DFT results

* CsCrS2O8 (P321): r2SCAN meta-GGA largest spin moment on one atom 2.810 μB
* SnGe3Se4 (Cmmm): DFT (PBE) volume 24.0 Å³/atom